Simulation summary

When BaB2Se4 (Cc) (at a temperature of 600 K) is calculated with r2SCAN+rVV10, the median speed (heat carriers along the worst direction) is 1.1 km/s and the median lifetime (heat carriers along the worst direction) is 4.1 ps.
We ran r2SCAN+rVV10 on Mg2Ga2Se4S (P-3m1) (at a temperature of 300 K) and found that its median speed (heat carriers along the best direction) is 1.9 km/s and its median lifetime (heat carriers along the best direction) is 13 ps.